DFT results

Calculations on monoclinic Ta4RePt2 (P2_1/m, #11) with r²SCAN yield a modulus of elasticity in shear of 84 GPa and a modulus of elasticity of 226 GPa. Calculations on orthorhombic HgZnSe2 (Pna2_1, #33) with r2SCAN+rVV10 yield a modulus of elasticity in shear of 20 GPa and a modulus of elasticity of 53 GPa. With r²SCAN, we obtain for Zn3PdO4 (P42/mmc) a modulus of elasticity in shear of 36 GPa and a modulus of elasticity of 101 GPa. Calculations on hexagonal W7MoSe16 (P-6m2, #187) with r2SCAN+rVV10 yield a modulus of elasticity in shear of 38 GPa and a modulus of elasticity of 91 GPa.